First-principles data

Q: What does rev-vdW-DF2 give for Ru/Si-terminated CsCl-type RuSi(110) slab with F in a subsurface interstitial position (1.4 F atoms/nm², most stable site up to 2.15 Å deep) (remark: a host atom moved far off its site; metastable, as a structure with a displaced host atom lies lower)?
A: The maximum host-atom displacement Δr_max is 1.26 Å and the host-lattice strain energy is 3.55 eV.

Q: What does r2SCAN with half a core hole give for an O atom (neighbours Zn at 1.95 Å (which has 4 O), Zn at 1.98 Å (4 O), In at 2.09 Å (5 O), In at 2.24 Å (6 O)) in a-InGaZnO₄ at a low density of 5.24 g/cm³ (defect-free, quenched sample 6, 1 eV broadening, energy scale calibrated to ZnO's measured peak) (remark: not checked against measurements; a learned potential made the glass)?
A: The σ_peak (O K-edge absorption, 1st of 3 peaks) is 1.06 Mb, the O K-edge absorption cross section at the 2nd of 3 peaks is 1.05 Mb and the O K-edge XANES intensity at the top of peak 3 of 3 (as a cross section) is 1.14 Mb.

Task: estimate the HSE06 on r2SCAN geometries result for an O atom (bonded to 1 In and 2 Ga; 3.74 Å from the defect) at an O vacancy (charge +2; the missing O was bonded to 1 In and 2 Ga; nearest metals Ga at 2.1 Å, In at 2.3 Å, Ga at 3.1 Å, Ga at 3.5 Å and In at 3.6 Å) in In-Ga-O in the amorphous phase (In:Ga at. ratio 1:5) (remark: such values missed their lab check; a learned potential made the glass).
Answer: nuclear quadrupole coupling constant C_Q of ¹⁷O 4.10 MHz

Q: What does r2SCAN+rVV10 give for a free-standing (011) slab of polar orthorhombic (Pca21) ZrO₂ with 6 cation layers (polar axis c, bare) (remark: not checked against measurements; includes the effect of the field from its faces' net charge; it may have no barrier to the lower form; only metastable)?
A: The excess normal force per unit width per face along the 5.27 Å cell edge (positive in tension) is -1.39 N/m, the surface excess stress per side of the slab, at right angles to the 5.27 Å cell axis (negative if compressive) is 3.54 N/m and the magnitude of the excess shear force per unit length per face along the 5.27 Å cell edge is 1.52 N/m.

Q: What does DFT-HSE06 give for F on O's site next to Y on Ge's site in alpha-quartz GeO2 [P3121] (in its lowest form at each charge) (remark: not checked against measurements)?
A: The lowest principal elastic dipole moment at charge -2 and EF = Ev (positive sign: defect expands the lattice) is 2.8 eV, the median eigenvalue of Pij for q = -2 and EF = Ev (positive = lattice expansion) is 3.5 eV and the P_max(q = -2, EF = E_VBM), largest eigenvalue of the elastic dipole tensor (positive = expansion) is 11.7 eV.

Q: What does HSE06 at r2SCAN's lattice give for interstitial N in 3C-SiC [F-43m] (3C polytype, charge -1, C1 symmetry, local vibrational mode: the 2nd highest of 2, mostly of atoms other than the defect's N) (remark: may lie within the host's longitudinal optical band)?
A: The harm. freq. is 995 cm^-1.

Q: What does r2SCAN on r2SCAN+rVV10 geometries give for the reaction Mg-O + H2 → Mg-H + H-O of one molecule with one Mg-O bond in glassy MgSiO₃ (at one 2.02 Å bond picked for a low product, with the attacked Mg bonded to 5 O, and the leaving O to 1 Si and 2 Mg at angles of 91° and 137° to the bond) (remark: barely checked against measurements; a learned potential made the glass; other bonds change too; probably about 0.2 eV too low, to judge by coupled cluster on molecules; the search is unsure in glasses with a metal; counted from a lower form of the glass)?
A: The relative TS energy ΔETS (w.r.t. the gas-phase reactant and guest-free glass) is 2.37 eV.

Task: estimate the optB88-vdW//rev-vdW-DF2 result for the reaction 5 AlH3(N(CH3)3)(g) + 2 NiCp(NO)(g) → Ni2Al3(s) + 2 AlCp(g) + 5 N(CH3)3(g) + 5/2 H2(g) + 2 NH3(g) + 2 H2O(g) (remark: this method missed its lab check, putting depositions too far uphill).
Answer: electronic contribution to the reaction energy -7.18 eV, Gibbs free energy change at 200 °C for gaseous reactants and products each at 1 bar -10.63 eV, Gibbs free energy change at 300 °C for gaseous reactants and products each at 1 bar -11.45 eV and Gibbs free energy change at 400 °C for gaseous reactants and products each at 1 bar -12.28 eV

Task: estimate the HISS result for a pair made of Ti incorporated on the Hf sublattice and an O monovacancy in m-HfO₂ (on the O site with 3 Hf neighbours at a mean 2.08 Å, net spin 1 μB at charge +1 and 2 μB at charge 0).
Answer: offset ΔQ of the potential energy curve minima for charge states +1 and 0 2.98 amu^½ Å and largest single-atom relaxation between charge states +1 and 0 0.21 Å

Task: estimate the harmonic transition-state theory on r2SCAN+rVV10//rev-vdW-DF2 result for the reaction Si3H8* + F* → SiH3SiH2SiH2* + HF* on Si-terminated PtSi(011) (axes b < a < c) precovered with 5.1 F per nm² (1.58 nm² cell) (remark: the same calculation in rev-vdW-DF2 missed its lab check on clean surfaces' barriers).
Answer: lg(k_rev/s⁻¹) at 300 °C, site-normalised, unit coverages -0.9

Task: estimate the DFT-r2SCAN result for a pair made of Ca incorporated on the Ga sublattice and Ca incorporated on the Ga sublattice in wurtzite GaN [P6₃mc, no. 186] (in its lowest form at each charge) (remark: the pair may not be bound; not checked against measurements).
Answer: ε(2-/-) − Ev 0.80 eV, pressure dependence of the (-1/-2) level above EV, d(ET − EV)/dP 3 meV/GPa and pressure coefficient of the (-1/-2) transition level relative to the conduction band, as depth below the CBM 33 meV/GPa

Q: What does DFT-HSE06 give for interstitial Mn in Al7BN8 [Cm] (an ordered alloy) (remark: a lower state may be missing; less sure for a partly filled d or f shell; the host's gap may be too narrow; this method missed its lab check)?
A: The ε(2+/3+) − Ev is 0.64 eV, the Ec − ε(2+/3+) is 4.41 eV, the ε(+/2+) − Ev is 2.00 eV, the Ec − ε(+/2+) is 3.05 eV, the ε(-/+) − Ev is 3.54 eV and the Ec − ε(-/+) is 1.50 eV.

Task: estimate the DFT-r2SCAN result for cleavage through a sheet of Ti on Ir sites in the (111) plane of Ir [Fm-3m] (3.91 Ti per nm² or 1 per 4 primitive cells of the plane, neutral cell, cut between atomic planes 2.22 Å apart).
Answer: decohesion energy for complete rigid separation 5.457 J m-2

Task: estimate the DFT-r2SCAN result for a (0001) slab of OZn [P6₃mc, no. 186] (wurtzite structure, 20.9 Å slab, relaxed in the 1×1 cell, cut between atomic planes 1.98 Å apart, with Zn outermost on one side and O on the other, on the side cut with Zn outermost, for the outermost Zn atom) (remark: may depend on the slab's thickness).
Answer: vertical shift from the bulk lattice site (positive towards the vacuum) -0.11 Å, magnitude of the lateral shift from the unrelaxed bulk position 0.00 Å, net Bader charge 1.06 e and d_min(Zn-O) 1.925 Å

Q: What does LAK on r2SCAN geometries give for an O atom (of a hydroxyl; neighbours Zn at 1.98 Å (which has 4 O), In at 2.27 Å (5 O), In at 2.31 Å (5 O); H at 0.988 Å; 0.99 Å from the defect) at two interstitial H from a split H2 (charge 0; as one H on metal and a hydroxyl; the metals nearest to either H are Zn at 1.6 Å, Zn at 2.5 Å, In at 2.6 Å, In at 2.6 Å and In at 2.8 Å) in amorphous multicomponent oxide with In, Ga and Zn cations in a mole ratio of 1:1:2 (remark: such values missed their lab check; a learned potential made the glass)?
A: The nuclear quadrupole coupling constant C_Q of ¹⁷O is -5.07 MHz and the ηQ is 0.24.

Task: estimate the PBEsol ΔSCF on r2SCAN geometries result for a pair made of Hf incorporated on the Si sublattice and K at an interstitial site in α-quartz O₂Si (charge +1, atom: O with 1 Si at 1.62 Å, 1 Hf at 1.97 Å and 1 K at 2.58 Å, 2.0 Å from the defect) (remark: such values missed their lab check).
Answer: O 1s binding energy shift with respect to the pristine bulk 0.10 eV

Task: estimate the PBE0-D3(BJ) on r2SCAN+rVV10 geometries result for one Kr atom in amorphous GeS2 (at one cell's bottleneck, centred 2.36 Å from the nearest atom of the undisturbed glass, closest contact Kr to S 3.19 Å) (remark: not checked against measurements; a learned potential made the glass; what the saddle joins is unconfirmed; the barrier is only a lower bound for its path).
Answer: bottleneck energy of the easiest permeation path through the glass, relative to the permeant in vacuum 0.81 eV and migration barrier from the lowest-energy site to the highest saddle point on the most favorable path through the glass 1.04 eV

Task: estimate the harmonic transition-state theory on optB88-vdW//rev-vdW-DF2 result for the reaction NiCp(NO)* → Ni(cyclo[CCHCHCHCH])(NO)* + H* on Al-terminated NiAl(100) (remark: the same calculation in rev-vdW-DF2 missed its lab check on barriers; an adsorbate's ring lies on the surface, and has nearly left its metal; it probably has a faster way to split).
Answer: log10(kf/s⁻¹) at 200 °C 2.2, log10(kf/s⁻¹) at 300 °C 4.2, log10(kf/s⁻¹) at 400 °C 5.6 and lg(k_rev/s⁻¹) at 300 °C, site-normalised, unit coverages 0.1

Q: What does HSE06-D3(BJ) on r2SCAN+rVV10 geometries give for a bilayer of PtSSe (S-Pt-Se from the bottom) on GaS in AbbA AbC stacking (sites lettered from the bottom, anions in capitals, strained to a common lattice) (remark: not checked against measurements)?
A: The potential step ΔV (upper minus lower vacuum) is 732.3 mV.

Q: What does r2SCAN+rVV10 on rev-vdW-DF2 geometries give for an ordered monolayer of the phosphonic acid C12H27O3P (R-PO(OH)2 → RPO3H* + ½ H2, R = dodecyl) on bare ZrN(100) (3.18 molecules per nm², 1 per cell) (remark: this kind of calculation missed its lab check; such changes were mostly too negative)?
A: The change in work function after coating (Δφ) is 0.30 eV.

Q: What does DFT-r2SCAN give for an O atom (bonded to 3 In and 1 Ga; 2.98 Å from the defect) at an O vacancy (charge 0; the missing O was bonded to 2 In and 2 Ga; nearest metals Ga at 1.5 Å, Ga at 1.7 Å, In at 2.5 Å, In at 2.7 Å and In at 3.6 Å) in In-Ga-O in the amorphous phase (In:Ga at. ratio 3:1) (remark: such values missed their lab check; a learned potential made the glass)?
A: The nuclear quadrupole coupling constant C_Q of ¹⁷O is 2.00 MHz and the ηQ is 0.80.

Task: estimate the optB88-vdW//rev-vdW-DF2 result for the dissociation of adsorbed SiCl₄ into adsorbed SiCl₃ and Cl on CO-precovered Ni/Si-terminated NiSi(111) (6.9 CO/nm²) (1.16 nm² cell) (remark: the same calculation in rev-vdW-DF2 missed its lab check on clean surfaces' barriers; the surface itself rearranges).
Answer: forward activation barrier from the adsorbed reactant 1.73 eV, apparent activation energy relative to the gas-phase reactant 1.04 eV and change in apparent activation energy relative to the clean surface, both measured from the gas phase 1.01 eV

Q: What does PBEsol on r2SCAN geometries give for an interstitial Y impurity in hydrogenated silicon carbonitride dielectric (amorphous SiCN:H, [H] = 21 at.%) (charge +1, Fermi level at mid-gap, mean over cells' lowest sites) (remark: not checked against measurements; the glass is a bond-switching model; the guest binds to a flaw of the glass in some cells; the glass settled further in some cells)?
A: The E_sol vs. bulk Y is -2.10 eV and the dissolution energy with respect to a free Y atom is -6.71 eV.

Q: What does optB88-vdW on rev-vdW-DF2 geometries give for an ordered monolayer of the phosphonic acid C12H27O3P (R-PO(OH)2 → RPO3* + H2, R = dodecyl) on bare Al(111) (4.84 molecules per nm², 1 per cell) (remark: this kind of calculation missed its lab check; such changes were mostly too negative; noisy by about 0.05 eV; a thicker slab binds a little more weakly; the molecules pull a cation off the surface, and may etch it)?
A: The change in work function after coating (Δφ) is -1.75 eV.

Q: What does DFT-r2SCAN give for C incorporated on the O sublattice in α-Al₂O₃ (net spin 1 μB at charge +5 and 0 μB at charge +4, in a metastable form at charge +4) (remark: it has rearranged away from the named sites; one charge is never the lowest (negative U); the same atoms are lower as another defect; an unsure charge correction; one charge would lose its carrier to a band; such barriers missed their lab check, and real ones can be far lower)?
A: The height of the crossing point above the initial-state minimum in the configuration coordinate diagram, hole capture at q = +4 is 0.62 eV.

Q: What does DFT-HSE06 give for InPd₂ [Pnma, no. 62] (remark: not checked against measurements)?
A: The ballistic conductance per unit area across the (001) plane is 0.661 ×10¹⁵ S/m², the ballistic conductance per unit area across the (100) plane is 0.435 ×10¹⁵ S/m², the ballistic conductance per unit area across the (010) plane is 0.592 ×10¹⁵ S/m², the ballistic conductance per unit area across the (110) plane is 0.547 ×10¹⁵ S/m², the ballistic conductance per unit area across the (101) plane is 0.494 ×10¹⁵ S/m² and the ballistic conductance per unit area across the (011) plane is 0.648 ×10¹⁵ S/m².

Q: What does r2SCAN+rVV10 give for a free-standing rutile (P42/mnm) TiO₂(110) slab with 6 cation layers (2×1 cell, bare, doped with 1 N for O and 1 F for O per 38 Å² cell, dopants in the outermost cation layer) (remark: not checked against measurements)?
A: The ⟨CN⟩(N–cation) is 3, the avg. bond length (N) is 1.910 Å, the average net Bader charge per N atom is -1.34 e, the ⟨CN⟩(F–cation) is 2, the avg. bond length (F) is 1.980 Å and the average net Bader charge per F atom is -0.71 e.

Task: estimate the RPBE//r2SCAN+rVV10 result for the reaction Ga(CH3)3(g) + H* → Ga(CH3)2* + CH4(g) (exchange with a surface group; the molecule's C atom bonds to the surface group's H atom, and the rest of the molecule stays on the surface) at a surface N adatom on H-covered InN(0001)-2×2 with N adatoms (1.30 nm² cell) (remark: not checked against measurements).
Answer: activation barrier relative to an intermediate 1.75 eV, ΔE‡ measured from the infinitely separated reactants 0.75 eV and barrier for the back reaction out of an intermediate 1.66 eV

Q: What does DFT-HSE06 give for Bi incorporated on the Pb sublattice in rock-salt PbSe (with the pure elements as reservoirs) (remark: not checked against measurements)?
A: The ΔHf (EF = E_VBM + Eg/2) is 0.55 eV, the stable charge state q at midgap EF is 1 e and the formation energy in the +1 charge state with the Fermi level at the valence band maximum is 0.19 eV.

Q: What does DFT-HSE06 give for an O vacancy holding one H (charge 0; as H on metal; the missing O was bonded to 1 Ga and 3 Zn; nearest metals Zn at 1.9 Å, Zn at 2.1 Å, Ga at 2.1 Å, Zn at 3.0 Å and Ga at 3.3 Å) in Ga-Zn-O in the amorphous phase (Ga:Zn at. ratio 1:1) (remark: not checked against measurements; a learned potential made the glass; the structure isn't a minimum in HSE06; it may ionize in a larger cell)?
A: The relative energy E_rel (zero at the mean of the two neighboring charge states, positive for a never-stable form) is 0.43 eV.

Task: estimate the LAK on r2SCAN geometries result for a Zn atom (bonded to 4 O and 1 H; to 4 O without the defect; 2.16 Å from the defect) at interstitial H (charge -1; as H on metal; nearest metals In at 1.8 Å, In at 2.1 Å, Zn at 2.2 Å, Zn at 2.4 Å and Zn at 3.2 Å) in amorphous multicomponent oxide with In, Ga and Zn cations in a mole ratio of 1:1:4 (remark: such values missed their lab check; a learned potential made the glass; usually not the lowest form at this charge).
Answer: C_Q(⁶⁷Zn) 24.2 MHz

Task: estimate the DFT-r2SCAN result for a vacancy of O in wurtzite BeO [P63mc] (net spin 1 μB at charge +1 and 0 μB at charge 0).
Answer: offset ΔQ of the potential energy curve minima for charge states +1 and 0 1.43 amu^½ Å and largest single-atom relaxation between charge states +1 and 0 0.27 Å